Task: estimate the r2SCAN+rVV10 result for the etch step (*O)2SiCl2 + HF(g) → (*O)SiCl2F + *OH (HF breaking the Si-O back bond; once the site has reacted with 1 HCl) on noncrystalline SiO₂ surface with 4.1 OH per 100 Å² (at the silicon atom that originally has 1.60 and 1.61 Å Si-O bonds and 2.02 and 2.04 Å Si-Cl bonds, losing the 1.61 Å bond, 1.45 nm² per cell) (remark: one patch of a glass that a learned potential made; one site of one small amorphous model; the surface is metastable, as it has a lower form; charges from the smooth valence density).
Answer: Bader charge QB (reacting Si, TS) 3.09 e, Bader charge QB (reacting O, TS) -1.56 e, Bader charge QB (reacting F, TS) -0.79 e and Bader charge QB (reacting H, TS) 0.71 e

Q: What does r2SCAN-D4//ωB97X-D3(BJ) give for the gas-phase ion-pair formation e⁻ + HfCpBr → HfCp⁺ + Br⁻ + e⁻ (remark: not checked against measurements; a ground state's spin is unsure)?
A: The thermodynamic threshold (T = 0 K) is 7.50 eV.

Task: estimate the r2SCAN on HSE06 geometries result for Cr on Al's site in α-Al2O3 (R-3c) (charge 0, spin 3/2, about C3 symmetry, nucleus: Cr with 6 O at 1.94 to 1.99 Å, part of the defect and with the most spin).
Answer: ∫(ρ↑ − ρ↓) dV over the atom's Voronoi cell 2.781 electrons

Q: What does RPBE//r2SCAN+rVV10 give for the reaction N(surface) + 3 HCl(g) → 3 Cl(surface) + NH3(g) on β-Si₃N₄(101̄0) slab, initially clean, following replacement of nitrogen by chlorine (4.5 N nm⁻², 3 Cl for each) (1.32 nm² supercell) (remark: not checked against measurements; a rebuilt layer, which a real surface needn't reach)?
A: The mean energy of reaction for building up this coverage from zero is -3.63 eV and the mean energy of reaction for raising the coverage from 3.0 per nm² to this value is -3.13 eV.

Q: What does RPBE//rev-vdW-DF2 give for the reaction Ru(acac)3* → Ru(CH3C(O)CC(CH3)O)(acac)2* + H* on Al-terminated RuAl(100) (acac: acetylacetonate) (remark: this method puts whole depositions too far uphill; close to its periodic image, so may depend on the cell's size)?
A: The ΔE_rxn (species adsorbed separately) is -1.74 eV.

Q: What does HSE06 ΔSCF on r2SCAN+rVV10 geometries give for a C atom (bonded to 2 H, C and Ga; one of 3 alike) of intact adsorbed GaEt3 on non-crystalline InGaZnO₄ carrying 6.9 OH per nm² of surface (adsorption density 0.86 nm⁻²) (remark: its lab check passed, but had no case like this; one small patch, and a learned potential made the glass; the surface is metastable, as it has a lower form)?
A: The C 1s binding energy (referenced to the vacuum level of the adsorbate-free surface, calibrated to one measured line) is 288.22 eV.

Task: estimate the HSE06 on r2SCAN geometries result for a Ga atom (neighbours O at 1.80, 1.83 and 1.84 Å; nearest metal Ga at 2.51 Å; 4.83 Å from the defect) with the most spin in its sphere at an O vacancy holding one H (charge 0; as H on metal; the missing O was bonded to 3 Ga; nearest metals Ga at 1.7 Å, Ga at 1.8 Å, Ga at 2.4 Å, Ga at 3.4 Å and Ga at 3.7 Å) in amorphous Ga-Zn-O with Ga:Zn = 5:1 (remark: a learned potential made the glass; this form is never the stable one in HSE06).
Answer: s-projected atomic spin population (PAW sphere) 0.065 electrons, p-electron spin moment of the atom within its PAW sphere 0.120 electrons and d contribution to the atomic spin moment inside the PAW sphere 0.019 electrons

Q: What does r²SCAN give for an O atom (bonded to 1 In, 1 Ga and 1 Zn; to 1 In, 1 Ga and 2 Zn without the defect; 1.62 Å from the defect) at interstitial H (charge +1; as a hydroxyl; nearest metals Zn at 2.3 Å, Ga at 2.4 Å, Ga at 2.7 Å, Zn at 2.8 Å and Zn at 3.2 Å) in amorphous indium gallium zinc oxide with an atomic ratio of In:Ga:Zn = 1:1:4 (remark: such values missed their lab check; a learned potential made the glass; includes a lasting rearrangement of the glass)?
A: The ¹⁷O quadrupolar coupling constant C_Q is -2.71 MHz and the electric field gradient asymmetry parameter is 0.51.